Simulation summary

When an isolated Ni adatom on NH-terminated TiN(111) (1 ML NH on the sites of the next N layer) is calculated with r2SCAN+rVV10 (remark: an idealized termination), the nearest-neighbor N distance at the saddle point of the minimum-barrier hop is 1.98 Å, the height above the topmost atom of the clean surface at the saddle point of the lowest-barrier hop is 0.06 Å, the Bader charge at the saddle point of the lowest-barrier hop is 0.62 e and the absolute value of the Hirshfeld-projected spin moment on the adatom, easiest-hop TS is 0.93 μB. We ran r2SCAN+rVV10 on a single Cu atom adsorbed on clean ZrN(100) (remark: the program warned about an electronic state) and found that its nearest-neighbor N distance at the saddle point of the minimum-barrier hop is 2.52 Å, its height above the topmost atom of the clean surface at the saddle point of the lowest-barrier hop is 2.15 Å, its Bader charge at the saddle point of the lowest-barrier hop is -0.55 e and its absolute value of the Hirshfeld-projected spin moment on the adatom, easiest-hop TS is 0.00 μB. We ran r2SCAN+rVV10 on a single N adatom on bare AlN(10-10) and found that its minimum adatom–N distance in the ground-state adsorption geometry is 1.47 Å, its h$_{ad}$ at the global-minimum site (zero at the clean surface's outermost atom) is 1.29 Å, its QTAIM (Bader) charge at the minimum-energy site is -0.77 e and its magnitude of the adatom's Hirshfeld magnetic moment (spin only) at the lowest-energy site is 0.74 μB. When a single Pt adatom on bare GaN(10-10) is calculated with r2SCAN+rVV10, the minimum adatom–N distance in the ground-state adsorption geometry is 1.96 Å, the h$_{ad}$ at the global-minimum site (zero at the clean surface's outermost atom) is 1.57 Å, the QTAIM (Bader) charge at the minimum-energy site is -0.15 e and the magnitude of the adatom's Hirshfeld magnetic moment (spin only) at the lowest-energy site is 0.00 μB. We ran r2SCAN+rVV10 on one silicon atom adsorbed on the bare (0001) face of β-phase Si$_3$N$_4$ (remark: the surface is metastable, as it has a lower form) and found that its nearest-neighbor N distance at the saddle point of the minimum-barrier hop is 1.77 Å, its height above the topmost atom of the clean surface at the saddle point of the lowest-barrier hop is 0.60 Å, its Bader charge at the saddle point of the lowest-barrier hop is 1.24 e and its absolute value of the Hirshfeld-projected spin moment on the adatom, easiest-hop TS is 0.22 μB.